Formula, System, Method, Remark, E(0/-1) − EV in terms of the 4H-SiC valence band edge [eV]
a Si vacancy with added H near the interface of SiO2 on the polar faces of 4H-SiC, "3.2 Å into the 4H-SiC from interface 1, the Si face, (0001), of 4H-SiC against SiO2", hybrid DFT (HSE06), one site in one model; a metastable level; a broken-symmetry spin state; this method missed its lab check, 1.36